{"compound": "ordered Mg₀.₅Hg₀.₅", "space_group": "No. 221", "method": "PET-OMAD-S (machine-learned potential)", "vL (polycrystal) [km s⁻¹]": 2.803, "vt (polycrystal) [km s⁻¹]": 1.277, "Debye temperature from elastic constants [K]": 157.2}
{"compound": "In₃BP₄", "space_group": "No. 215", "method": "DFT-PBEsol", "vL (polycrystal) [km s⁻¹]": 5.398, "vt (polycrystal) [km s⁻¹]": 2.954, "Debye temperature from elastic constants [K]": 354.5}